DFT results

hydroxylated (101) surface of α-cristobalite SiO2, 4.9 OH nm⁻², all single silanols, reaction O-AlCl2* + H2O → O-AlCl(OH)* + HCl (co-reactant's ligand exchange; following O-H* + AlCl3 → O-AlCl2* + HCl; the grafted Al is bonded to one O and one OH of the surface), lateral cell area of 1.63 nm² by HSE06-D3(BJ)//r2SCAN+rVV10 (remark: not checked against measurements) -> E_ads before reaction (negative = bound) -0.96 eV, energy change on going from the separated reactants to the separated products 0.29 eV, E(separated products, best site found) − E(separated reactants) 0.19 eV, reaction energy ΔE, separated reactants → adsorbed products (before desorption) -0.21 eV, desorption energy of the gas-phase product 0.50 eV
Si0.5Ge0.5(100)-(2×1), with one F on each dimer atom, etch step F2(g) → F (on a further Ge and a further Si) + F (on the site's own Si), with the surface's Ge-Si parted (the first reaction of F2 near the Si-Ge dimer bond of (*Ge)2(*GeF)SiF), four-coordinate germanium site, initial bond distances 1.74 Å to fluorine and 2.40, 2.41 and 2.46 Å to silicon, 1.22 nm² cell by rev-vdW-DF2//r2SCAN+rVV10 (remark: not checked against measurements; one random arrangement of the alloy) -> E_ads before reaction (negative = bound) -0.13 eV, ΔE from the separated reactants to the product -6.68 eV